Calculated properties

| Compound | System | Theory | Remark | In 3d core-level shift (CLS) from the mean In binding energy in the pristine film [eV] |
|---|---|---|---|---|
| amorphous InGaZnO4 with a low mass density of 5.53 g cm⁻³ | In atom (neighbours O at 2.11, 2.12, 2.17, 2.21 and 2.31 Å; H at 1.91 Å; nearest metal Ga at 3.27 Å; 1.92 Å from the defect) at interstitial H (charge -1; as H on metal; nearest metals In at 1.9 Å, In at 2.0 Å, Zn at 2.2 Å, Ga at 3.2 Å and Zn at 3.3 Å) | LAK ΔSCF on r²SCAN geometries | not checked against measurements; a learned potential made the glass; usually not the lowest form at this charge; without the cell's charged background, about 0.2 eV higher per unit of positive charge | -0.36 |